S in place of Si at the Σ = 5 (310) symmetric tilt grain boundary (tilt axis [001]) in fluorite NiSi2, one solute atom per 0.92 nm² by RPBE (remark: not checked against measurements) => segregation energy at the most stable site, relative to a substitutional site in bulk NiSi2 (negative = favorable segregation) -0.87 eV
Cl substituting for Si at the coincidence interface of Si-terminated NiSi2(111) with Ti-terminated TiN(111), substituting for Si 0.5 Å from the interface plane, one solute atom per 0.88 nm², matched at 7:12 surface cells, rotated by 10.9°, TiN strained by -2.8% and -2.8% by r²SCAN (remark: not checked against measurements; an idealized interface, with no sites tried inside the TiN) => bulk-to-segregation-site energy difference for the solute, substitutional in bulk NiSi2 as reference (negative = exothermic segregation) -1.53 eV